Computed values

## w-boron nitride (space group P6₃mc)
r²SCAN+D3(BJ) results
energy difference ΔE with respect to the zincblende phase: 19.75 meV atom⁻¹

## 4H-zinc sulfide, initial structure: P63mc
PET-MAD-S 1.6 (machine-learned potential) results
energy difference ΔE with respect to the zincblende phase: 1.74 meV atom⁻¹

## boron phosphide (space group P6₃/mmc)
DFT-PBE results
remark: doubtful: it includes the strain energy of another functional's geometry
energy difference ΔE with respect to the zincblende phase: 1218 meV atom⁻¹

## wurtzite zinc telluride (space group P6₃mc)
DFT (LDA) results
energy difference ΔE with respect to the zincblende phase: 7.03 meV atom⁻¹

## wurtzite CdTe (space group P63mc)
Stillinger-Weber (force field) results
energy difference ΔE with respect to the zincblende phase: 0.00 meV atom⁻¹

## ZnSe (space group P63/mmc)
WC results
remark: doubtful: it includes the strain energy of another functional's geometry
energy difference ΔE with respect to the zincblende phase: 272.9 meV atom⁻¹

## 15R-silicon carbide (space group R3m)
LDA (VWN) results
remark: doubtful: it includes the strain energy of another functional's geometry
energy difference ΔE with respect to the zincblende phase: -1.13 meV atom⁻¹

## cadmoselite (cadmium selenide)
PET-MAD-S 1.6 (machine-learned potential) results
energy difference ΔE with respect to the zincblende phase: 0.54 meV atom⁻¹

## NaCl-type indium antimonide
DFT (LDA) results
remark: doubtful: it includes the strain energy of another functional's geometry
energy difference ΔE with respect to the zincblende phase: 83.10 meV atom⁻¹